Calculated properties

With DFT-LDA, we obtain for CrRhTe [Cmcm, no. 63] (at 4 GPa) a density of states within about 0.2 eV of the Fermi energy of 0.466 states/eV per atom.